Computed values

1. RbBaRhF6 (F-43m): DFT (PBEsol) enthalpy of formation -2.66 eV/atom
2. monoclinic CuInTeS (Cc): DFT (PBEsol) enthalpy of formation -0.34 eV/atom
3. orthorhombic Ca2LaIr (Pnma): HSE06 hybrid DFT (remark: doubtful: it includes the strain energy of another functional's geometry) enthalpy of formation -0.39 eV/atom
4. monoclinic Cu4Mg2SiGeSe7S (Pm): DFT-LDA (remark: doubtful: it includes the strain energy of another functional's geometry) enthalpy of formation -0.47 eV/atom
5. Ru3Co4Rh (Pmm2): DFT (PBEsol) enthalpy of formation 0.09 eV/atom
6. orthorhombic Ba6HfZr3O14 (Amm2): r2SCAN meta-GGA enthalpy of formation -3.55 eV/atom
7. orthorhombic Eu2CuAu3Ge4 (C222): DFT (PBEsol) enthalpy of formation -0.55 eV/atom
8. BiPO4 (Cmcm): DFT (PBEsol) enthalpy of formation -2.01 eV/atom [measured: BiPO4 (monoclinic, P21/c): formation enthalpy -1173 kJ/mol, or -2.026 eV/atom]
9. monoclinic Mg2Pd2In3 (C2/m): r2SCAN+SOC (remark: doubtful: it includes the strain energy of another functional's geometry) enthalpy of formation -0.47 eV/atom
10. tetragonal LuAu4 (I4/m): BEEF-vdW (remark: doubtful: it includes the strain energy of another functional's geometry) enthalpy of formation -0.52 eV/atom
11. BeZnGe2As4 (I-42m): r2SCAN+SOC (remark: doubtful: it includes the strain energy of another functional's geometry) enthalpy of formation -0.23 eV/atom
12. hexagonal CoWP2 (P6_3/mmc): r2SCAN meta-GGA enthalpy of formation -0.51 eV/atom
13. monoclinic Zn3HgGe2Te8 (C2): BLYP+D3 (remark: doubtful: it includes the strain energy of another functional's geometry) enthalpy of formation -0.18 eV/atom
14. orthorhombic CaPdO3 (Cmcm): r2SCAN meta-GGA enthalpy of formation -1.72 eV/atom
15. orthorhombic VTe5 (Cmcm), 2D form, 1L: HSE06+D3(BJ) (remark: doubtful: it includes the strain energy of another functional's geometry) enthalpy of formation -0.05 eV/atom
16. tetragonal Pd2Ge (I4/mmm): SevenNet-0 (machine-learned potential) (remark: doubtful: it relaxed to a cell whose proportions differ from the given one's by over 8%) enthalpy of formation -0.50 eV/atom
17. tetragonal Ti4Ru5Sn (P4/mmm): r2SCAN meta-GGA enthalpy of formation -0.71 eV/atom
18. rhombohedral Sn2Te3 (R-3m), 2D form, 1L: rVV10 enthalpy of formation -0.11 eV/atom
19. triclinic Ge4Zn2O4BrCl3 (P1): r2SCAN+rVV10 enthalpy of formation -1.26 eV/atom
20. rhombohedral SrGe2As2 (R-3m), 2D form, 1L: r2SCAN meta-GGA (remark: doubtful: it includes the strain energy of another functional's geometry) enthalpy of formation -0.38 eV/atom
21. tetragonal Ni5AsTe2 (I4/mmm): rMS-RPBEl (remark: doubtful: it includes the strain energy of another functional's geometry) enthalpy of formation -0.23 eV/atom
22. trigonal Ni2Al2Se5 (P-3m1), 2D form, 1L: SCAN+rVV10 (remark: not the ground state; doubtful: it includes the strain energy of another functional's geometry) enthalpy of formation -0.56 eV/atom
23. LiCu2TaSe3S (Cm): WC enthalpy of formation -0.64 eV/atom
24. trigonal Y3PSe2 (P-3m1): PET-OMat-S (machine-learned potential) enthalpy of formation -1.80 eV/atom